Within r²SCAN+rVV10, tetrakis(dimethylamido)hafnium adsorbed on a full inhibitor layer of butylphosphonic acid (bound by BuPO3H2 + OH* → PC4H10O3* + H2O; 5.4 per nm²) on amorphous Al2O3 with 7.2 OH per nm² (1.11 nm² cell) (remark: one patch of a glass that a learned potential made; the reference layer relaxed to a lower form; the slab has a lower form) is found to have a d(Hf_mol···H_inh), shortest of 2.97 Å, a height of the precursor's Hf relative to the undisturbed layer's topmost non-H atom of 1.3 Å and a sum of the Bader net atomic charges over the adsorbed molecule of 0.02 e. Within r²SCAN, an O atom (bonded to 1 In, 1 Ga and 1 Zn; 3.88 Å from the defect) at an O vacancy holding one H (charge -1; as H on metal; the missing O was bonded to 2 In and 1 Zn; nearest metals In at 1.8 Å, In at 1.8 Å, Zn at 2.0 Å, Ga at 3.0 Å and Ga at 3.4 Å) in amorphous InGaZnO4 (cooled at 3 K/ps) (remark: not checked against measurements; a learned potential made the glass; metals trap two of the electrons, and in HSE06 such forms are almost never as stable as charge +1; without the cell's charged background, about 0.2 eV higher per unit of positive charge; with the core hole its sign may differ) is found to have an initial-state O 1s core-level shift (CLS) from the mean O binding energy in the defect-free film of 0.12 eV and a change in the atom's initial-state O 1s binding energy on introducing the defect of 0.22 eV. Within r²SCAN, an O atom (bonded to 2 In and 2 Zn; 3.37 Å from the defect) (the lower in coupling of 2 such) at an O vacancy holding one H (charge +1; as H on metal; the missing O was bonded to 3 In; nearest metals In at 2.1 Å, In at 2.2 Å, In at 2.6 Å, Zn at 3.3 Å and Zn at 3.5 Å) in In-Ga-Zn oxide (amorphous, 3:1:2 metal atomic ratio) (remark: such values missed their lab check; a learned potential made the glass) is found to have a NQCC C_Q for ¹⁷O of -1.79 MHz and an electric-field-gradient (EFG) asymmetry η of 0.56. Within HSE06, a Ti-for-Ge substitution (Ti(Ge)) in cristobalite-like GeSe2 [I-42d] (remark: less sure for a partly filled d or f shell; the host's gap may be too narrow; this method missed its lab check) is found to have a (0/-1) defect level above the top of the valence band of 1.53 eV and a (0/-1) defect level below the bottom of the conduction band of 0.95 eV. intermetallic Li2PdGa [F-43m] (J ⟂ [110] within the (001) surface plane, single crystal, Fuchs-Sondheimer-type diffuse surfaces with p = 0) was studied in r²SCAN + a Boltzmann size-effect model (remark: not checked against measurements; its bulk resistivity comes from a calculation that missed its lab check), where its resistivity of a 5 nm wide square wire at 295 K equals 24.9 μΩ cm, its resistivity of a 10 nm wide square wire at 295 K equals 16.5 μΩ cm and its resistivity of a 20 nm wide square wire at 295 K equals 12.4 μΩ cm. Within r²SCAN+rVV10, a single Cu adatom on W(110) with Sn in a quarter of its top layer (remark: this method missed its lab check on metal adatoms; the added element's arrangement is assumed) is found to have an adatom adsorption energy, E_ads = E(slab+atom) − E(slab) − E(atom) of -3.586 eV. Within B2GP-PLYP-D3(BJ)//ωB97X-D3(BJ), the gas-phase dissociative ionization e⁻ + GeCl2(NMe2) → GeCl(NMe2) + Cl⁺ + 2 e⁻ (remark: not checked against measurements) is found to have a 0 K thermochemical threshold energy of 14.83 eV. Within r²SCAN, an O atom (bonded to 4 In at 2.09 to 2.24 Å) in In-Ga-Zn oxide (amorphous, 5:1:3 metal atomic ratio) (sample 2, generated by quenching, no defect introduced) (remark: such values missed their lab check; a learned potential made the glass) is found to have a NQCC C_Q for ¹⁷O of 1.98 MHz and an electric-field-gradient (EFG) asymmetry η of 0.62. Within r²SCAN + Landauer transport, Sc at the Σ11 STGB (boundary plane (113), tilt axis [1-10]) in fcc Rh (dopant on Rh site, 8.35 dopant atoms/nm²) (remark: this method missed its lab check on pure metals' clean boundaries; may not be converged) is found to have a change in specific resistance relative to the clean grain boundary of 0.742 fΩ m², an area-normalized resistance of 0.936 fΩ m², a ⟨R⟩, average electron reflection probability of 68.8 % and a G/A (Landauer) of 0.7347 ×10¹⁵ S/m². Within optB88-vdW//r²SCAN+rVV10, the reaction O-H* + Ru(tmm)(CO)3 → O-Ru(CO)3(tmm·H)* (Ru(tmm)(CO)3 = tricarbonyl(trimethylenemethane)ruthenium) at a full inhibitor layer of butylphosphonic acid (bound by BuPO3H2 + OH* → PC4H10O3* + H2O; 0.7 per nm²) on methylated amorphous SiO2 (a model of SiOCH), with 2.8 Si-CH3 and 1.4 OH per nm² (1.45 nm² cell) (remark: not checked against measurements; one patch of a glass that a learned potential made; the slab may have a lower form) is found to have a transition-state energy relative to the separated reactants of 0.65 eV, an activation energy from the adsorbed state of 1.42 eV, an ETS(inhibited) − ETS(uninhibited), each at its best site of 0.42 eV and a final-state energy with products adsorbed, relative to reactants at infinite separation of -0.38 eV. The reaction Si-O + H2O → Si-OH + H-O of one molecule with one Si-O bond in Si40O70 model of amorphous SiOₓ with x = 1.75 (product of attack on a representative 1.63 Å Si–O bond, attacked Si initially coordinated by 4 O, leaving O by 2 Si at 139° to that bond) was studied in r²SCAN+rVV10 (remark: the glass is a bond-switching model; other bonds change too), where its separation between the Si under attack and the departing O equals 2.67 Å, its distance between the attacked Si and the O of the molecule equals 1.67 Å, its r(O_mol···H_transferred) equals 3.21 Å and its interatomic distance between the departing O and the migrating H equals 0.97 Å. Si3H8 on the Si-terminated (111) surface of C54-phase TiSi2 was studied in rev-vdW-DF2 (remark: this method missed its lab check on binding energies; some starts fell apart, so it may be short-lived), where its ΔG of adsorption at 200 °C and a pressure of 10 Pa, harmonic adsorbate model equals 0.54 eV, its ΔG of adsorption at 300 °C and a pressure of 10 Pa, harmonic adsorbate model equals 0.83 eV and its ΔG of adsorption at 400 °C and a pressure of 10 Pa, harmonic adsorbate model equals 1.11 eV. Within r²SCAN, interstitial C (C(i)) in ceria (CeO2) [Fm-3m] (remark: the spin is unsure; a lower state may be missing; this charge state isn't settled) is found to have an on-site magnetic moment of C in the +3 charge state, integrated over the PAW sphere of 0.04 μ_B. the second transition state in the aqueous cleavage of the Si-O bond of SiH(SiH3)2-OH (a cluster model of silicon) by HF (3 further explicit waters, etchant at 1 mol/L, associative path; at this point: Si-O breaks and 2 H transfers) was studied in B3LYP-D4/C-PCM, where its Si–O_LG distance (LG: leaving group) equals 1.880 Å and its magnitude of the imaginary vibrational frequency equals 432 1/cm. Within rev-vdW-DF2, N replacing one Rh atom at a depth of 3.3 Å in Si-terminated RhSi(011) (MnP structure) (b < a < c setting, N relaxes off-site) is found to have a vertical position of N above the clean surface's outermost atoms of -3.46 Å, a Δr(N) relative to the lattice site of 1.07 Å, a minimum N–Si interatomic distance of 1.83 Å, a minimum N–Rh interatomic distance of 2.12 Å, a QTAIM charge of N of -2.01 e and a Δr_max (host atoms) of 0.64 Å. Within r²SCAN with HSE06 band edges, interstitial Ni (Ni(i)) in sinoite (Si2ON2) (each chemical potential set to the energy per atom of the pure element) (remark: a lower state may be missing; not checked against measurements) is found to have a formation energy with the Fermi level at midgap of 3.19 eV and a stable charge state q at midgap EF of 1 e. Within RPBE on rescaled r²SCAN geometries, cleavage along a (0001) plane decorated with H interstitials in Ru [P63/mmc] (hydrogen sheet concentration 15.79/nm², equivalent to 1 in each primitive planar cell, neutral supercell, split at an interlayer distance of 2.13 Å) (remark: not checked against measurements) is found to have a relaxed W_sep (total for the two surfaces) of 2.73 J/m². Within RPBE, Al [Fm-3m] ((111)[11-2] shear with a fixed superimposed hydrostatic pressure of 4 GPa, other stresses relaxed to their hydrostatic values, stress and strain in excess of the hydrostatic preload) is found to have a Cauchy shear stress at 1.4% shear strain of 0.47 GPa, a Cauchy shear stress at 3.5% shear strain of 1.15 GPa, a Cauchy shear stress at 7% shear strain of 2.22 GPa, a Cauchy shear stress at 10.5% shear strain of 2.93 GPa and a Cauchy shear stress at 14% shear strain of 3.40 GPa. Within harmonic transition-state theory on RPBE//rev-vdW-DF2, the dissociation of adsorbed CH3NH2 to adsorbed CH3NH and H on Sc/Si-terminated ScSi(010) (unit cell with c < a < b) is found to have a log10 of the backward rate constant in site⁻¹ s⁻¹ at 300 °C and unit coverages of -2.0 and a reactive sticking coefficient at 300 °C (log10) of -7.3. the gas-phase ion-pair formation e⁻ + TiCpCl2 → TiCpCl⁺ + Cl⁻ + e⁻ was studied in B2GP-PLYP-D3(BJ)//ωB97X-D3(BJ) (remark: not checked against measurements), where its 0 K thermochemical threshold energy equals 7.71 eV. Within PBEsol ΔSCF on r²SCAN+rVV10 geometries, a surface Zr atom (bonded to 8 O; 4.6 Å below the adsorbate-free surface's top heavy atom; one of 2 alike) beside reacted F2 (split into 2 × F (on Zr)) on bare (-111) surface of monoclinic ZrO2 (surface coverage 0.75 nm⁻²) (remark: its lab check passed, but had no case like this; other products may be lower; less sure for a transition metal in a compound) is found to have a Zr 3d5/2 binding energy shift relative to the substrate peak of -0.12 eV. the reaction IrCp(CO)2(g) + 23/2 N2O(g) → Ir(s) + 5 CO2(g) + 2 CO(g) + H2(g) + 23/2 N2(g) + 3/2 H2O(g) was studied in ωB97M(2) with measured sublimation enthalpies (remark: the same calculation in ωB97M-V missed its lab check), where its ΔH_rxn(298 K) equals -33.75 eV. intermetallic Zr3Ga5 [Cmcm] (after r2SCAN structural relaxation, unit cell with b < a < c) was studied in r²SCAN + Boltzmann transport with a constant mean free path (remark: this method missed its lab check), where its ordinary low-field Hall coefficient RH for B ∥ a at 295 K (negative for electrons) equals 8.95 ×10⁻¹⁰ m³/C, its low-field ordinary Hall constant at 295 K for a field applied along the b direction (positive if hole-like) equals 5.28 ×10⁻¹⁰ m³/C, its ordinary Hall resistivity per unit field ρH/B at 295 K for weak B along c (negative for electron-like conduction) equals 4.39 ×10⁻¹⁰ m³/C and its directional mean of the ordinary Hall coefficient for ωcτ ≪ 1 at 295 K (RH < 0 for electrons) equals 6.20 ×10⁻¹⁰ m³/C. Within rev-vdW-DF2//r²SCAN+rVV10, the reaction H(surface) + 1/2 F2(g) → F(surface) + 1/2 H2(g) on Si0.5Ge0.5(100)-(2×1), with one H on each dimer atom, after replacing 6.5 H per nm² by F (1.23 nm² cell) (remark: r2SCAN+rVV10 missed its lab check on metals; a rebuilt layer, which a real surface needn't reach; one random arrangement of the alloy) is found to have a mean differential reaction energy over the range from zero to this coverage of -3.53 eV. Within ωB97X-D3(BJ), gaseous Ti(CH2SiMe3)Cl3 (name: trichloro(trimethylsilylmethyl)titanium) is found to have a Ti(center)–C(ligand) distance of 1.981 Å, a Ti(center)–Cl(ligand) distance of 2.182 Å, an angle between the Ti–C and Ti–Cl bonds of 106 deg, a min ∠Cl-Ti-Cl of 112 deg and a largest chlorine–titanium–chlorine bond angle of 114 deg. Within ωB97M-V//r²SCAN+rVV10, pyridine adsorbed on Si(100)-(2×1), with one NH2 and one H on each dimer, and every NH2 on the same side of the row (0.85 intact molecules per nm²) (remark: not checked against measurements) is found to have a ΔE_ads (negative means binding) of -0.55 eV. single cobalt atom on free-standing graphene with a C monovacancy under a 4% biaxial tensile strain was studied in HSE06+rVV10 on r²SCAN+rVV10 geometries (remark: not checked against measurements; leaving the opening costs more), where its penetration barrier through the sheet from the landing site equals 1.75 eV. Within r²SCAN+rVV10, polar orthorhombic (Pca21) HfO2 with Er on 12.5% of the cation sites and compensating vacancies on 3.12% of the O sites (stress-free, one quasi-random Hf28Er4O62 cell, single domain, axis 1 the long one and 3 along the polarization as counted from fluorite) (remark: not checked against measurements) is found to have a d33 of -1.1 pm/V, a d31 of 2.4 pm/V, a d32 of -3.3 pm/V, a d15 of 4.5 pm/V, a d24 of 8.4 pm/V and a clamped-film piezoelectric coefficient d33,f along c of -1.57 pm/V. Within r²SCAN, an O atom (bonded to 1 In and 2 Ga; 3.78 Å from the defect) at interstitial H (charge -1; as H on metal; nearest metals In at 2.0 Å, Ga at 2.1 Å, In at 2.2 Å, Ga at 2.6 Å and Ga at 3.0 Å) in amorphous In-Ga-Zn oxide (In:Ga:Zn = 2:2:1) (remark: such values missed their lab check; a learned potential made the glass; usually not the lowest form at this charge) is found to have a NQCC C_Q for ¹⁷O of 4.56 MHz and an electric-field-gradient (EFG) asymmetry η of 0.69. Within r²SCAN, an O atom (bonded to 2 In and 1 Zn; to 2 In and 2 Zn without the defect; 2.91 Å from the defect) at an O vacancy (charge 0; the missing O was bonded to 2 In and 1 Ga; nearest metals Ga at 1.5 Å, In at 1.8 Å, Zn at 3.2 Å, In at 3.3 Å and Zn at 3.4 Å) in amorphous In-Ga-Zn oxide (In:Ga:Zn = 5:1:6) (remark: such values missed their lab check; a learned potential made the glass; includes a lasting rearrangement of the glass) is found to have a NQCC C_Q for ¹⁷O of 3.94 MHz and an electric-field-gradient (EFG) asymmetry η of 0.77. Within rev-vdW-DF2//r²SCAN+rVV10, the removal of one surface atom as HfF4(g) on hydroxylated m-HfO2(001) (7.6 bridging OH/nm²) after adsorption of 3.8 HF/nm² (surface area of 1.05 nm² per cell) (remark: not checked against measurements; an upper bound) is found to have a lowest-energy removal cost among the sites examined, any ligands taken off the surface of 5.43 eV. Within ωB97M-V//ωB97X-D3(BJ), gas-phase cleavage of the parent ion RhBr(CO)⁺ into the fragment ion Rh(CO)⁺ and atomic Br (remark: not checked against measurements) is found to have a reaction energy for dissociation at 0 K of 1.44 eV.